Simulation summary

Task: estimate the r2SCAN ΔSCF on r2SCAN+rVV10 geometries result for a Cl atom (bonded to Ta) of intact adsorbed TaCl5 on bare RuAl(110) (coverage 1.00 per nm²) (remark: not checked against measurements; at best metastable, as a reacted form is lower; a charge-transfer final state, so the main line may lie higher).
Answer: ΔEB(Cl 2p3/2) + Φ(adsorbate-free surface), relative to the average over 5 Cl bonded to Ta in gaseous TaCl5 -3.64 eV and final-state (screening) part of the Cl 2p3/2 shift (relative to Cl bonded to Ta in gaseous TaCl5, a mean over 5 such atoms, after adding the adsorbate-free surface's work function) -2.02 eV

Q: What does HSE06 ΔSCF on r2SCAN+rVV10 geometries give for a Cl atom (in AlCl; bonded to Al) of the adsorbed product of the step O-H* + O-AlCl2* → (O)2AlCl* + HCl (earlier: AlCl3 monomer binds at O-H and loses Cl as HCl) on OH-terminated α-cristobalite SiO2(101) bearing 4.9 single Si–OH groups per square nanometer (coverage 0.61 per nm²) (remark: not checked against measurements; the product may have lower forms)?
A: The Cl 2p3/2 XPS chemical shift referenced to the Cl atom bonded to Al in the free AlCl3 molecule is -1.48 eV.

Q: What does RPBE ΔSCF on r2SCAN+rVV10 geometries give for a Cl atom (bonded to Ta) of intact adsorbed TaCl5 on pristine W(110) (coverage 0.88 per nm²) (remark: not checked against measurements; partly dissociated, with a bond stretched by over 18%; at best metastable, as a reacted form is lower; a charge-transfer final state, so the main line may lie higher)?
A: The ΔEB(Cl 2p3/2) + Φ(adsorbate-free surface), relative to the average over 5 Cl bonded to Ta in gaseous TaCl5 is -2.84 eV.

Q: What does HSE06 ΔSCF on r2SCAN+rVV10 geometries give for a Cl atom (in Cl4Ta; bonded to Ta; one of 4 alike) of the adsorbed product of the step N-H* + TaCl5 → N-TaCl4* + HCl on β-Si3N4(0001) with 6.0 NH2 and 6.0 NH per nm² (coverage 0.67 per nm²) (remark: not checked against measurements; the product may have lower forms)?
A: The core-level Cl 2p3/2 binding-energy shift relative to Cl bonded to Ta in gaseous TaCl5, a mean over 5 such atoms is -3.60 eV.